## B2GeMnV4 (I4/mcm)
PBE results
lattice constant a: 5.724 Å
lattice constant c: 10.88 Å

## SbScS2Te (Imm2)
PBE results
density: 3.690 g/cm³
mean distance to the nearest neighbour: 2.648 Å
lattice constant a: 8.474 Å
lattice constant b: 9.628 Å
lattice constant c: 7.909 Å
mean distance from the Sc site to its 4 nearest neighbours: 2.633 Å

## GeSi2 (P-3m1), (0001) biaxial strain, ε_∥ = +2%, ε_⊥ = 0
PBEsol results
mean distance to the nearest neighbour: 2.384 Å
shortest distance from Si to its first shell of neighbours: 2.363 Å
longest distance from Si to its first shell of neighbours: 2.425 Å

## 10H-silicon carbide (P3m1), +3.6% axial strain in the [1-100] direction
TPSS results
hole mass (harmonic mean over directions): 0.694 m_e
experimental value: unstrained SiC (6H, P63mc): hole mass 1 m_e